DFT results

monoclinic TaMo2CN2 (Cm) | r²SCAN | electrical resistivity at 300 K 25 μΩ·cm
hexagonal LuYPd4Al2 (P-6m2) | PBEsol | electrical resistivity at 300 K 15 μΩ·cm
orthorhombic Ag3CuAu2Sn2 (Amm2), same cell size and shape as Ag3CuNi2Sn2 | r²SCAN | electrical resistivity at 300 K 8 μΩ·cm
YZrNi4Ga2 (P-6m2) | PBEsol | electrical resistivity at 300 K 24 μΩ·cm
tetragonal Hf2Nb2CN3 (P4/mmm) | PBEsol | electrical resistivity at 300 K 28 μΩ·cm
hexagonal ZrNi2Sn (P63/mmc) | PBEsol | electrical resistivity at 300 K 33 μΩ·cm
monoclinic WNb (P21/m), same cell size and shape as TaNb | PBEsol | electrical resistivity at 300 K 7 μΩ·cm
D022 WNi3 | r²SCAN | electrical resistivity at 300 K 22 μΩ·cm
tetragonal SrMgZn5 (I-4m2) | PBEsol | electrical resistivity at 300 K 19 μΩ·cm
monoclinic ordered TiSi0.5Ge1.5 (C2) | PBEsol | electrical resistivity at 300 K 13 μΩ·cm
cubic NbSb (P213) | r²SCAN (remark: doubtful) | electrical resistivity at 300 K 114 μΩ·cm
orthorhombic TiAlSi (Cmcm), same cell size and shape as TiGaSi | r²SCAN | electrical resistivity at 300 K 24 μΩ·cm